At the HSE06 level, Mg2SnGeP4 (space group I-4) shows a computed minimum direct band gap of 2.27 eV, a mass per unit volume of 3.22 g/cm^3 and a formation energy with respect to competing phases of 6 meV/atom.
At the r2SCAN+rVV10 level, Cd1 O5 Se2 (space group P21/c) shows a magnetic moment per atom of 0.00 μ_B/atom.
At the r2SCAN level, B20 FeGe (space group P213) shows a mass per unit volume of 8.10 g/cm^3, a crystal binding energy relative to isolated atoms of 4.16 eV atom⁻¹ and an electronic density of states at the Fermi level N(E_F) of 0.302 per eV per atom.
According to r2SCAN, Ti8O15 (space group C2/m) has a computed minimum direct band gap of 0.33 eV.
According to DD-r2SCANH with spin-orbit coupling, O4 Sb1 V1 (space group I41/amd) has a DD-r²SCANH direct–fundamental gap difference E_g,dir − E_g of 0.00 eV.
In experiments on Nb2 O6 Sr1 (P21/c), the density is 5.11 g/cm³ (monoclinic, 298 K). At the r2SCAN level, Nb2 O6 Sr1 (space group P21/c) shows a mass per unit volume of 5.14 g/cm^3, a formation energy with respect to competing phases of -32 meV/atom and a crystal binding energy relative to isolated atoms of 6.65 eV atom⁻¹.
At the RPA, on RPBE's structures level, Al4 Ru4 Sc1 Zr1(010) (space group Cmmm) (sites: 2) shows a CO adsorption energy E_ads calculated within the random-phase approximation (RPA) of -0.37 eV.
According to r2SCANh, Ge2 La6 Ru1 S14 (space group P3) has a computed band-gap energy of 2.17 eV.
According to r2SCAN, Bi1 Ce1 Hf10 O24 (space group P1) (NSP calculation) has a cell volume per atom of 12.0 Å3/atom.
At the r2SCAN level, Mn3SnGe2 (space group P6/mmm) shows a largest atomic magnetic moment of 3.24 μ_B, a μ_0M_s of 0.00 T, an absolute DOS spin polarization at E_F of 0.00 % and an energy change from FM to the most stable non-FM ordering of -17 meV per magnetic atom.
At the r2SCAN level, Bi2 Ca1 Pa1 (space group R-3m) (remark: the magnetic order is undecided) shows a magnetic moment per atom of 0.00 μ_B/atom.
When Fe2 O3 (hematite, R-3c) is measured, the shear modulus is 92.8 GPa (isotropic mean value for mineral) and the Young's modulus is 275 GPa. At the r2SCAN+U+rVV10 level, Fe2 O3 (space group C2/m) shows a shear modulus G of 60 GPa and a modulus of elasticity of 160 GPa.
At the r2SCAN level, Zr2AlGe2Sb (space group Cmcm) shows a heat of formation of -0.60 eV atom⁻¹.
At the r2SCAN level, N3 Sr2 Ta1 (space group C2/c) shows a heat of formation of -1.36 eV atom⁻¹.
According to r2SCAN, Cs2 Cu8 Na10 Pt14 Zn1 (space group C2/m) has a cell volume per atom of 19.1 Å3/atom.
According to HSE06, (H3O)8HgSn3Cl24·32H2O (space group P-1) has a computed band-gap energy of 1.43 eV.